derived from HSE06, and from the study of doping limits (r2SCAN, against HSE06's band edges) gives Cs2Zn3Sn2S8 (space group C2) an energy difference between the n-type and p-type doping limits of 0.28 eV.

derived from HSE06, and from the study of doping limits (r2SCAN, against HSE06's band edges) gives Li15Mg3N7 (space group P3m1) an energy difference between the n-type and p-type doping limits of 0.21 eV.

derived from HSE06, and from the study of doping limits (r2SCAN, against HSE06's band edges) gives AlGa7Li5NaSb2Te12 (space group P1) an energy difference between the n-type and p-type doping limits of 0.73 eV.

derived from HSE06, and from the study of doping limits (r2SCAN+rVV10, against HSE06's band edges) predicts that InCdLiI4 (space group Pnma) has an energy difference between the n-type and p-type doping limits of 0.69 eV.

derived from HSE06, and from the study of doping limits (r2SCAN, against HSE06's band edges) predicts that 3C-SiC has an energy difference between the n-type and p-type doping limits of 5.16 eV.

derived from HSE06, and from the study of doping limits (r2SCAN, against HSE06's band edges) gives HgCu2SiSe3S (space group Cm) an energy difference between the n-type and p-type doping limits of 0.71 eV.

derived from HSE06, and from the study of doping limits (r2SCAN+rVV10, against HSE06's band edges) gives In3Li3SiTe4Se4 (space group Pc) an energy difference between the n-type and p-type doping limits of 0.47 eV.

derived from HSE06, and from the study of doping limits (r2SCAN+rVV10, against HSE06's band edges) predicts that AgAl5Te2Se6 (space group P2) has an energy difference between the n-type and p-type doping limits of 0.59 eV.

derived from HSE06, and from the study of doping limits (r2SCAN, against HSE06's band edges) gives BaCsSiTe3 (space group C2/m) an energy difference between the n-type and p-type doping limits of 0.56 eV.

derived from HSE06, and from the study of doping limits (r2SCAN+rVV10, against HSE06's band edges) gives ZnLi4Ge2Te3S4 (space group Cc) an energy difference between the n-type and p-type doping limits of 0.74 eV.

derived from HSE06, and from the study of doping limits (r2SCAN, against HSE06's band edges) gives Ga2ZnMgAgNaS6 (space group C2) an energy difference between the n-type and p-type doping limits of 0.63 eV.

derived from HSE06, and from the study of doping limits (r2SCAN+rVV10, against HSE06's band edges) predicts that Mg3Na6Si4Se12 (space group P2) has an energy difference between the n-type and p-type doping limits of 0.50 eV.